DFT results

Within r²SCAN, MgCo2Ge2 (I4/mmm, No. 139) is found to have a net magnetization of 0.00 Bohr magnetons per atom.